Simulation summary

Compound & Space group & System & Method & Remark & Result \\
\hline
Nb7Fe6 & R-3m & - & r2SCAN & - & lattice constant a 4.966 Å; lattice constant c 27.50 Å; density 8.358 g/cm³; mean distance to the nearest neighbour 2.587 Å; shortest distance between two atoms 2.434 Å \\
LiSr4B3N6 & Im-3m & neutral Sr monovacancy (V(Sr)), calculated in a cell of 28 atoms & TM & doubtful: the moment doesn't fit the electron count, so bands are partly filled on this k-mesh & net spin moment of the cell 1.778 μB; largest spin moment on one atom 0.124 μB \\